Calculated properties

Formula  System  Method  Remark  Segregation energy from the ninth atomic layer to the third atomic layer (under a dimer row) (negative if favourable) [eV]
bare Si(001)-(2×1) surface, biaxial strain −3.0%  neutral Te atom on Si's site, 2.22 nm² supercell  rev-vdW-DF2//r2SCAN+rVV10  r2SCAN+rVV10 missed its lab check; includes a rearrangement of the surface; its electronic state is in doubt; may include the trapping of the dopant's carrier  -0.77